First-principles data

## half-Heusler GdNiSb
HLE16 results
remark: doubtful
largest on-site spin moment: 6.522 μ_B

## CaCl$_6$CsMn in C2, No. 5
AM05 results
largest on-site spin moment: 3.634 μ_B

## cubic double perovskite CrNbO$_6$Sr$_2$
rSCAN results
remark: not the ground state
largest on-site spin moment: 2.742 μ_B

## As$_2$F$_{12}$Mn in P$\bar{1}$, No. 2, 2D sheet, number of layers: 2
HSE06 hybrid DFT results
largest on-site spin moment: 4.480 μ_B

## AgCuO$_2$ in P6$_3$/mmc, No. 194
HISS results
largest on-site spin moment: 1.108 μ_B

## C$_4$CoHgN$_4$Se$_4$ in I$\bar{4}$, No. 82
r2SCAN meta-GGA results
largest on-site spin moment: 2.479 μ_B

## Ta2VO6 in C2/m, (010) surface, 5.6 Å film
r2SCAN meta-GGA results
largest on-site spin moment: 2.355 μ_B

## La$_4$MnOSe$_6$ in P6$_3$mc, No. 186
PBEsol+SOC results
largest on-site spin moment: 4.218 μ_B
maximum absolute local orbital moment: 0.018 μ_B

## Sr2MnAsO6 in I4/m
DFT (PBEsol) results
largest on-site spin moment: 3.231 μ_B

## Cu2ZnO4 in Fd-3m
MN15-L results
largest on-site spin moment: 0.946 μ_B

## β-CCuNS in R3m, No. 160, $\mathrm{Hf_{Cu}}$ center, sublattice concentration 1/8
DFT (PBEsol) results
remark: doubtful: two programs disagree under PBEsol
largest on-site spin moment: 0.996 μ_B

## 1T-S$_2$V
HSE06+D3(BJ) results
largest on-site spin moment: 1.202 μ_B

## B$_2$NiO$_6$Si in R$\bar{3}$, No. 148
vdW-DF-C09 results
largest on-site spin moment: 1.597 μ_B

## F$_6$RbRu(11$\bar{2}$0) in R$\bar{3}$m, No. 166, 11.7 Å thick film
r²SCAN+D3(BJ)-ATM results
largest on-site spin moment: 1.823 μ_B

## BeCrLa$_3$S$_7$ in P6$_3$, No. 173
PBEsol+SOC results
remark: not the ground state
largest on-site spin moment: 2.811 μ_B
maximum absolute local orbital moment: 0.016 μ_B

## KFeCr2O8 in C2/m
r²SCAN+rVV10 results
remark: not the ground state
largest on-site spin moment: 3.974 μ_B